crystal	system	method	remark	thermodynamic energy threshold E_thr at 0 K [eV]
gas-phase EI fragmentation pathway MoO2HCl + e⁻ → MoO2Cl + H⁺ + 2e⁻	-	r²SCAN-D4//ωB97X-D3(BJ)	not checked against measurements	16.57
NbCl5⁻ + NH3⁺ ion-pair channel of gas-phase NbCl5(NH3) under electron impact	-	r²SCAN-D4//ωB97X-D3(BJ)	not checked against measurements	8.02
Cl⁻ + ZrCl2(OSiH3)⁺ ion-pair channel of gas-phase ZrCl3(OSiH3) under electron impact	-	PBE0-D3(BJ)//ωB97X-D3(BJ)	not checked against measurements	8.69
electron-impact dissociative attachment of CHF2OCH3 gas forming CH3OCF2 and H⁻	parent molecule: difluoromethyl methyl ether	CCSD(T)//ωB97X-D3(BJ)	not checked against measurements	3.71